First-principles data

Calculations on the (100) surface of C15 ScIr2 (Fd-3m) (ending in half a plane of Sc over 2 Ir) with r2SCAN yield a shift of the outer Sc atoms toward the vacuum, relative to the slab midplane of -0.34 Å.